Calculated properties

At the rev-vdW-DF2 level, the band of the O-H stretch of weakly hydrogen-bonded OH bonded to Si (one mode per cell) at the reacting site before the step O-Ru(C5H5)* + H2O + H2O → O-Ru(OH)* + CpH + H2O (earlier: RuCp2 binds at O-H and loses Cp as CpH) on α-cristobalite SiO2(101) with 4.9 single silanols per nm² (1.6 nm² cell) (remark: not checked against measurements) shows a per-cell infrared absorption intensity for light polarized normal to the surface of 9.6 km/mol.